Calculated properties

Sr4ICl7 in #6 was studied in PET-OMat-S (machine-learned potential) (remark: without LO-TO splitting), where its ω_max(Γ) equals 202 1/cm.